Computed values

Crystal  Space group  System  Functional  Density of electronic states g(E) within roughly 0.4 eV on either side of the Fermi level [states/eV per atom]
Sc9HfAl2  P4/mmm, no. 123  -  vdW-DF-C09  1.325
LaRuGe3  I4mm, no. 107  neutral La-site vacancy, periodic cell with 25 atoms  DFT (r2SCAN)  0.465
Ti4N  Cmmm  O substituting for N, 1 in 6  HSEsol  0.384
CaF2-type NiSi2  -  Re-on-Ni substitution, 1 out of 8  DFT (r2SCAN)  0.241